Calculated properties

crystal  symmetry  system  theory  remark  result
orthorhombic AuPd₂  #71  -  PBEsol  -  dimensionless electron–phonon coupling λ_el-ph 0.241; electron mean free path at 300 K 14.69 nm
cubic Ru₃V  #221  -  PBEsol  -  dimensionless electron–phonon coupling λ_el-ph 0.915; electron mean free path at 300 K 3.869 nm
CuAl7  P-1  -  r2SCAN  -  dimensionless electron–phonon coupling λ_el-ph 0.438; electron mean free path at 300 K 14.53 nm
Hf2W2N3  Imm2  -  r2SCAN  doubtful  dimensionless electron–phonon coupling λ_el-ph 1.512; electron mean free path at 300 K 1.318 nm
orthorhombic Zr₂CN  #51  -  r2SCAN  -  dimensionless electron–phonon coupling λ_el-ph 0.985; electron mean free path at 300 K 3.381 nm
cubic Zn₂ZrTi  #225  -  r2SCAN  doubtful: two programs disagree under PBEsol  dimensionless electron–phonon coupling λ_el-ph 0.078
orthorhombic YBa₃  #25  -  PBEsol  -  dimensionless electron–phonon coupling λ_el-ph 0.529; electron mean free path at 300 K 2.436 nm
TiVW2  Cmmm  -  r2SCAN  -  dimensionless electron–phonon coupling λ_el-ph 0.700; electron mean free path at 300 K 4.126 nm
orthorhombic MoWTa₂As₄  #38  cell parameters taken from Ta₂WMoP₄  r2SCAN  -  dimensionless electron–phonon coupling λ_el-ph 0.193; electron mean free path at 300 K 12.03 nm
monoclinic Mo₂GeSi₃  #8  -  r2SCAN  -  dimensionless electron–phonon coupling λ_el-ph 0.091; electron mean free path at 300 K 34.98 nm
orthorhombic NbTi₃CN₃  #25  cell parameters taken from Ti₃VCN₃  r2SCAN  -  dimensionless electron–phonon coupling λ_el-ph 0.678; electron mean free path at 300 K 4.399 nm
orthorhombic PtIrWV  #47  cell parameters taken from VWIrNi  r2SCAN  -  dimensionless electron–phonon coupling λ_el-ph 0.308; electron mean free path at 300 K 12.28 nm
orthorhombic Ti₃ZrN₄  #47  -  PBEsol  -  dimensionless electron–phonon coupling λ_el-ph 0.724; electron mean free path at 300 K 3.919 nm
Ni2B  C2/m  -  r2SCAN  -  dimensionless electron–phonon coupling λ_el-ph 0.184; electron mean free path at 300 K 12.01 nm
ScCu4Ga  Cmmm  on the lattice of YCu4Ga  r2SCAN  -  dimensionless electron–phonon coupling λ_el-ph 0.520; electron mean free path at 300 K 5.759 nm
Au2Cu2In  C2/m  -  r2SCAN  -  dimensionless electron–phonon coupling λ_el-ph 0.440; electron mean free path at 300 K 11.74 nm
orthorhombic SnTi₃  #59  -  PBEsol  -  dimensionless electron–phonon coupling λ_el-ph 0.718; electron mean free path at 300 K 1.540 nm
NbCu5  F-43m  -  PBEsol  doubtful  dimensionless electron–phonon coupling λ_el-ph 0.261; electron mean free path at 300 K 4.811 nm
CuSn2  Fm-3m  on the lattice of PdSn2  PBEsol  -  dimensionless electron–phonon coupling λ_el-ph 0.503; electron mean free path at 300 K 10.93 nm
orthorhombic PtSi₂  #64  cell parameters taken from NiSi₂  r2SCAN  -  dimensionless electron–phonon coupling λ_el-ph 0.383; electron mean free path at 300 K 10.37 nm
orthorhombic Ti₃Si  #59  -  PBEsol  -  dimensionless electron–phonon coupling λ_el-ph 0.400; electron mean free path at 300 K 3.275 nm
orthorhombic Mo₃V₂Ta  #65  -  r2SCAN  -  dimensionless electron–phonon coupling λ_el-ph 0.329; electron mean free path at 300 K 11.20 nm
orthorhombic Cu₃Ba₂P  #25  -  r2SCAN  -  dimensionless electron–phonon coupling λ_el-ph 0.335; electron mean free path at 300 K 6.536 nm
B2 RuAl  Pm-3m  -  r2SCAN  -  dimensionless electron–phonon coupling λ_el-ph 0.383; electron mean free path at 300 K 8.834 nm
orthorhombic InAl₂Ca₂  #71  cell parameters taken from Ca₂Zn₂In  r2SCAN  -  dimensionless electron–phonon coupling λ_el-ph 0.525; electron mean free path at 300 K 5.795 nm
orthorhombic Pd₂Ca₂Si  #71  cell parameters taken from La₂Pd₂Si  PBEsol  -  dimensionless electron–phonon coupling λ_el-ph 0.375; electron mean free path at 300 K 7.552 nm
HfTa2VC2  Pm  on the lattice of TiTa2VC2  r2SCAN  -  dimensionless electron–phonon coupling λ_el-ph 0.191; electron mean free path at 300 K 11.85 nm
orthorhombic Zr₄N₃  #65  -  r2SCAN  -  dimensionless electron–phonon coupling λ_el-ph 0.521; electron mean free path at 300 K 5.154 nm
rhombohedral CoPtO₂  #166  +1.5% shear deformation between [0001] and [11-20]  r2SCAN  -  dimensionless electron–phonon coupling λ_el-ph 0.065; electron mean free path at 300 K 66.36 nm
monoclinic AlInAgMg  #8  cell parameters taken from MgAgInGa  r2SCAN  -  dimensionless electron–phonon coupling λ_el-ph 0.315; electron mean free path at 300 K 17.38 nm
cubic InAg₂Lu  #225  -  PBEsol  -  dimensionless electron–phonon coupling λ_el-ph 0.374; electron mean free path at 300 K 8.624 nm
PdSn2  Fm-3m  -  r2SCAN  -  dimensionless electron–phonon coupling λ_el-ph 0.450; electron mean free path at 300 K 10.44 nm